{"formula": "YB6", "sg": "Pm-3m, no. 221", "case": "partner: Ag(111), face: (1 1 1)", "xc": "r2SCAN meta-GGA", "adhesion work on the Ag(111) surface (r2SCAN meta-GGA) [J m-2]": 1.33, "r2SCAN wetting ratio with Ag(111)": 0.73, "γ_int with Ag(111) (r2SCAN) [J m-2]": 1.00}
{"formula": "Ti6O2N", "sg": "P-31m, no. 162", "case": "partner: Ag(111), face: (0 0 1)", "xc": "r2SCAN meta-GGA", "adhesion work on the Ag(111) surface (r2SCAN meta-GGA) [J m-2]": 2.97, "r2SCAN wetting ratio with Ag(111)": 1.64}